interface between Hf5Si3 and InGaP2(110) by r²SCAN → interface energy 0.24 J/m²
BiOI monolayer/ZrC(100) interface by r2SCAN+rVV10 → unrelaxed work of separation 0.384 J/m², spacing 3.382 Å, work function of the contact 4.030 eV, change of vacuum level on adding the sheet 0.288 eV
film of hexagonal MoSe2(0001) on monoclinic SrNb2O6(101) by r2SCAN+rVV10 → work of separation 0.29 J/m², shortest distance across 2.88 Å, interface dipole -0.28 eV
film of orthorhombic Ta3N5(110) on loellingite FeAs2(010) by r2SCAN+rVV10 → work of separation 0.89 J/m², shortest distance across 1.85 Å, interface dipole -0.85 eV
interface between YRh2 and H-terminated diamond(100) by r2SCAN with HSE06 band edges (remark: this method failed its lab check) → electron barrier 3.39 eV, hole barrier 1.91 eV
In0.125Ga0.875As0.125Sb0.875/In0.1875Al0.8125As0.3125Sb0.6875 heterostructure on a (001) InAs substrate by HSE06 + spin-orbit coupling → electron barrier from the first layer into the second 0.565 eV, hole barrier from the first layer into the second 0.482 eV, calculated first layer's gap 0.422 eV, calculated second layer's gap 1.470 eV
film of cubic Nb3Al2C(100) on orthorhombic CrB(010) by r2SCAN+rVV10 → work of separation 4.41 J/m², shortest distance across 1.99 Å, contact potential -0.21 eV
WS2 monolayer/Au(110) interface by r2SCAN+rVV10 with HSE06 band edges (remark: this method failed a lab check: a barrier's change between two contacts, against spectra) → electron barrier 0.621 eV, hole barrier 1.445 eV